Calculated properties

Compound	Symmetry	Case	Functional	Remark	Result
extra cadmium atom in fluorosilicate glass (SiOF) with F content of 7%	-	in the 0 charge state, mean over the most stable site of each cell	HSE06 on r2SCAN geometries	not checked against measurements; the glass is a bond-switching model	solution energy relative to a free Cd atom 0.24 eV
electron-impact ion-pair formation from gas-phase Co(CO)2(NO) yielding Co(CO)2⁺ and NO⁻	-	-	ωB97M-V//ωB97X-D3(BJ)	not checked against measurements; unsure, as CCSD(T) disagrees; spin-contaminated	minimum energy thermochemically required for the reaction at 0 K 8.05 eV
zinc blende ZnO with Cd on 16.7% of the cation sites	-	stress-free, one quasi-random Zn40Cd8O48 cell	DFT-PBEsol	not checked against measurements	relative energy with respect to the wurtzite phase 14.8 meV per formula unit
single Cu adatom at a B-type step on Cu(111) with Ge in every other edge site	-	-	transition-state theory on RPBE with r2SCAN+rVV10's prefactor	the same calculation in r2SCAN+rVV10 missed its lab check on barriers; the added element's arrangement is assumed; the prefactor is assumed, and may be tenfold off	Γ_ex per path for step descent at 25 °C 7.3e+10 s⁻¹
electron-impact ion-pair formation from gas-phase As(OH) giving As⁺ + OH⁻	-	-	r2SCAN-D4//ωB97X-D3(BJ)	not checked against measurements; an atom's spin-orbit lowering may be too small	minimum energy thermochemically required for the reaction at 0 K 11.60 eV
Fd-3m germanium host with tellurium impurities at 3.12% occupancy of the Ge site (1.4×10²¹ cm⁻³)	-	neutral dopants arranged periodically, fixed undoped r2SCAN cell, without spin-orbit interaction, E_c evaluated at L	TASK on r2SCAN geometries	not checked against measurements	E_V(doped) − E_V(undoped) with the host cores aligned -0.198 eV; spectral weight retained by the valence band edge 96 %; percentage contribution of tellurium to the valence band maximum (VBM) 4.7 %; CBM energy of the doped crystal relative to the pristine CBM, after alignment at the host cores -0.213 eV; band-unfolding weight of the CBM state 96 %; tellurium character of the conduction band edge 3.6 %
gaseous PI2	-	name: phosphorus diiodide	ωB97M-V//ωB97X-D3(BJ)	-	P 3p character of the vertically ionized orbital 64 %; I 5p character of the vertically ionized orbital 35 %; r_rms (ionized orbital, vertical ionization) 2.0 Å
methylated amorphous SiO2 (a model of SiOCH), with 2.8 Si-CH3 and 1.4 OH per nm²	-	reaction [C4H10O3Si]H* + Ru(EtCp)2 → [C4H10O3Si]Ru(EtCp)* + EtCpH (Ru(EtCp)2 = bis(ethylcyclopentadienyl)ruthenium) at a full inhibitor layer of butyltrihydroxysilane (bound by Si(nBu)(OH)3 → SiC4H11O3* + H*; 2.8 per nm²), 1.45 nm² cell, gas at 10 Pa	transition-state theory on HSE06-D3(BJ)//r2SCAN+rVV10	not checked against measurements; one patch of a glass that a learned potential made; the slab may have a lower form; with estimated vibrations	activation energy for reaction out of the adsorbed state from the Arrhenius equation at 250 °C 2.56 eV; log k (base 10, k in s⁻¹) for the surface reaction from the adsorbed state at 250 °C -11.4; base-10 logarithm of the reverse rate coefficient in s⁻¹ at 250 °C 5.7; Arrhenius activation energy for desorption of the gaseous product at 250 °C 1.28 eV; log10(k_des/s⁻¹) of the gaseous product at 250 °C 6.9; log10 of the reaction probability per impingement at T = 250 °C -22.9
Al2Ti	Cmmm, orthorhombic	Ti self-interstitial (Ti_i), hollow-site interstitial rather than dumbbell, minimum-energy such site found, lattice a < b	r2SCAN + dilute-defect thermodynamics with r2SCAN vibrations	not checked against measurements; uses lower magnetic states in which it wasn't relaxed	log₁₀ of the thermal-equilibrium defect concentration per lattice site at 400 °C at exact stoichiometry -30.3; log₁₀ of the thermal-equilibrium defect concentration per lattice site at 400 °C for an 0.2 at.% Al excess -34.1; log₁₀ of the thermal-equilibrium defect concentration per lattice site at 400 °C for an 0.2 at.% Ti excess -26.4
SiBrI2_ads → SiBrI_ads + I_ads on silicon-terminated tetragonal MoSi2(112)	-	-	RPBE//rev-vdW-DF2	not checked against measurements	ΔE_rxn (species adsorbed separately) -0.36 eV
CH3CHC(O)CHCHCHC* → CH2CHC(O)CHCHCHC* + H* on Rh(111)	-	-	optB88-vdW//rev-vdW-DF2	not checked against measurements	ΔE_rxn (species adsorbed separately) -0.05 eV
zinc-blende GeSi	F-43m	La on Ge's site, ordered model, charge -1, La relaxed off the site, like an interstitial beside a vacancy, no free-carrier scattering	PBEsol (partly with r2SCAN force constants) + T-matrix and Boltzmann transport	the same calculation in r2SCAN missed its lab check on dopants that give free carriers; rough, as it's largely extrapolated to long waves; from a small supercell, whose images affect the defect strongly; the real, disordered material conducts heat much less well; rough, as an atom is too loosely held to be harmonic	phononic thermal conductivity at 300 K with 1 × 10²¹ defects per cubic centimetre 5.82 W m⁻¹ K⁻¹